Simulation summary

compound, space group, system, method, remark, highest optical phonon frequency at Γ [cm-1]
GeSi₂Sn, P4̄m2, (001)-plane biaxial strain: -2%, PET-MAD-S 1.6 (machine-learned potential), without LO-TO splitting, 388
GeSe₄Sn, P4̄2₁m, -, MACE-MPA-0+D3(BJ) (machine-learned potential), without LO-TO splitting, 187